First-principles data

Task: estimate the TM result for ZrAl3-type Pd3In in I4/mmm, no. 139 (-1.5% equibiaxial strain in (110)).
Answer: theoretical energy gap 0.00 eV